PBE0-D3(BJ)/SMD//B3LYP-D4 run on the aqueous cleavage of the Zr-N bond of ZrF3-NHZr(OH)3 (a cluster model of the oxidised surface of a nitride of Zr) by water, 3 further explicit waters, in pure water, hydrolysis (remark: this method missed its lab check; includes the metal's uptake of water; the metal may hold too few waters; forms with a further bridge, which can be much lower, were left out) finished: G(TS) − ΣG(isolated reactants) for Zr–N bond cleavage at 25 °C = -94.2 kJ/mol
ωB97M-V/C-PCM//B3LYP-D4 run on the aqueous cleavage of the W-O bond of WO2(OH)-OWO2OH (a cluster model of WO3) by OH⁻, 3 further explicit waters, etchant at 1 mol/L, hydrolysis (remark: this method missed its lab check; the vibrations don't confirm a saddle; includes the metal's uptake of water; the metal may hold too few waters; forms with a further bridge, which can be much lower, were left out) finished: G(TS) − ΣG(isolated reactants) for W–O bond cleavage at 25 °C = -132.0 kJ/mol
ωB97M-V/SMD//B3LYP-D4 run on acidic W–O hydrolysis (cluster: WO2(OH)-OWO2OH, model for: WO3, etchant: aq. H3O⁺), 2 further explicit waters, etchant at 1 mol/L, hydrolysis (remark: this method missed its lab check; in ωB97M-V/SMD it lies below a neighboring minimum, so is no barrier from that side; includes the metal's uptake of water; the metal may hold too few waters; forms with a further bridge, which can be much lower, were left out) finished: G(TS) − ΣG(isolated reactants) for W–O bond cleavage at 25 °C = 15.5 kJ/mol
ωB97M-V/C-PCM//B3LYP-D4 run on the aqueous oxidation of the Ge-H bond of GeH(SiH3)2-H (a cluster model of SiGe) by H2O2 with NH3, 3 further explicit waters, etchant at 1 mol/L, its parts already together, one-step oxidation (remark: this method missed its lab check; probably too high, as this functional overestimates saddles with a long O-O bond) finished: ΔG‡ relative to separated reactants for Ge-O bond formation, H-O bond formation, Ge-H bond breaking, O-O bond breaking and H transfer, 25 °C = 166.3 kJ/mol
r²SCAN-D4/SMD//B3LYP-D4 run on Si–N acid hydrolysis with H3O⁺(aq) at SiF2-NH in cyclo-SiF2NH(SiH2NH) (Si3N4 cluster model), 3 further explicit waters, etchant at 1 mol/L, direct path with no adduct (remark: this method missed its lab check; no saddle was found, so a constrained structure stands in for it) finished: ΔG(separated reactants → TS, 25 °C) for concerted Si–O formation, Si–N cleavage and H transfer = 41.0 kJ/mol